DFT results

crystal  space group  system  functional  shortest argon-aluminum distance [Å]  shortest argon-ruthenium distance [Å]  distance between the Ar atom and the closest Ru site of the perfect lattice [Å]
RuAl  Pm-3m, #221  Ar at an interstitial site (Ar_i), most stable position, Ar coordination: 4 Al + 4 Ru  r²SCAN  2.24  2.25  1.59